Calculated properties

Compound	Case	Method	Remark	Result
bare W(110) surface	reaction C4H4N* + H2O → pyrrole + OH* at a full inhibitor layer of pyrrole (bound by pyrrole → C4H4N* + ½ H2; 4.7 per nm²), 1.48 nm² supercell, gas pressure 10 Pa	transition-state theory on rev-vdW-DF2//r2SCAN+rVV10	r2SCAN+rVV10 missed its lab check on layers' densities and losses	Arrhenius Ea of the reaction from the adsorbed state at 250 °C 0.60 eV; lg(k/s⁻¹) for the reaction starting from the adsorbed state, 250 °C 5.1; log10 of the back-reaction rate constant in s⁻¹ at 250 °C 1.1; Ea for desorption of the gaseous product (Arrhenius, 250 °C) 1.25 eV; log10(k_des/s⁻¹) of the gaseous product at 250 °C 7.3; log10 of the reaction probability at 250 °C -6.9
a-HfO₂ with an OH site density of 6.7 sites/nm²	acetone adsorbed, 1.19 nm² supercell, gas pressure 10 Pa	transition-state theory on HSE06-D3(BJ)//r2SCAN+rVV10	not checked against measurements; one patch of a glass that a learned potential made	log10 θeq of the intact molecule at 250 °C, neglecting reactions -3.3
pristine (100) surface of TiN	dimethylbis(methylcyclopentadienyl)hafnium adsorbed, lateral cell area: 1.78 nm²	r2SCAN+rVV10	not checked against measurements	non-dissociative adsorption energy (negative if bound) -1.22 eV
amorphous SiO₂ with adsorbed O-Ru(EtCp)* (OH density 4.1 per nm²) from the reaction of Ru(EtCp)(NC4H4) with O-H* that releases pyrrole (C4H4NH)	reaction Ru(EtCp)* + H2 → RuH(EtCp)* + H* (with that H on an atom that held the fragment), 1.45 nm² supercell, gas pressure 10 Pa	transition-state theory on ωB97M-V//r2SCAN+rVV10	not checked against measurements; no saddle was found; one patch of a glass that a learned potential made; the precursor's own reaction is doubtful; the slab has a lower form	base-10 logarithm of the per-site forward rate in s⁻¹ at 250 °C, assuming no reverse reaction -3.2